Computed values

Crystal	Case	Method	Remark	C_Q (e²qQ/h) of ⁶⁷Zn [MHz]
amorphous InGaZnO4 with a low mass density of 5.53 g cm⁻³	Zn atom (bonded to 4 O at 1.90 to 2.00 Å), defect-free, quenched sample 7	HSE06 on r2SCAN geometries	such values missed their lab check; a learned potential made the glass	24.4